Simulation summary

Within r2SCAN, Pt3Rh5 (P4/mmm) is found to have an ε2^inter(3 eV) of 14 and an ε2^inter(5 eV) of 4.2.

Within r2SCAN, tetrapalladium sulfide (P-42_1c) is found to have an ε2^inter(0.5 eV) of 73, an ε2^inter(0.75 eV) of 47, an ε2^inter(1 eV) of 39, an ε2^inter(1.25 eV) of 28, an ε2^inter(1.5 eV) of 21 and an ε2^inter(2 eV) of 15.

Al2Ni9Hf (P4/mmm) was studied in r2SCAN, where its ε2^inter(0.5 eV) equals 34, its ε2^inter(0.75 eV) equals 43, its ε2^inter(1 eV) equals 42, its ε2^inter(1.25 eV) equals 50, its ε2^inter(1.5 eV) equals 48 and its ε2^inter(2 eV) equals 29.

Within r2SCAN, AuPtNb (Cmcm) is found to have an ε2^inter(0.5 eV) of 74, an ε2^inter(0.75 eV) of 56, an ε2^inter(1 eV) of 47, an ε2^inter(1.25 eV) of 40, an ε2^inter(1.5 eV) of 36 and an ε2^inter(2 eV) of 23.